{"compound": "FrGdZnSe3", "space_group": "Cmcm", "method": "r2SCAN+rVV10", "EFG tensor eigenvalue Vzz for Fr [×10²¹ V/m²]": 14.1, "Fr quadrupolar asymmetry parameter ηQ": 0.56, "EFG tensor eigenvalue Vzz for Gd [×10²¹ V/m²]": 5.53, "Gd quadrupolar asymmetry parameter ηQ": 0.30, "absolute value of eQV_zz/h at the gadolinium nucleus [MHz]": 170, "highest NQR transition frequency for Gd [MHz]": 86.3}